Simulation summary

Formula	Space group	Method	Formation energy from the elements [eV per atom]
CsAgCl2	Cmcm	HSE06+D3	-1.5
ScRhPtZn	F4̄3m, No. 216	r2SCAN	-0.9
La₄Pt₂Au	I4̄2d, No. 122	r2SCAN	-1.0
TiMnCo₃Ge	P3m1, No. 156	r2SCAN	-0.4
LiYTe2	P-3m1	r2SCAN	-1.5
SrAuIn₂	Cmcm, No. 63	r2SCAN	-0.6
Ba₂HoBiO₆	R3̄, No. 148	r2SCAN	-2.7
SiAsH	Cmc2₁, No. 36	HSE06+D3	0.0
ordered Ba₀.₅Ca₀.₅AlSi	P6̄m2, No. 187	r2SCAN	-0.5
YAsS	Pnma, No. 62	r2SCAN	-1.8
RbSbCl₂F₄	C2/m, No. 12	r2SCAN	-2.3
CaAuSb	P63/mmc	r2SCAN	-0.9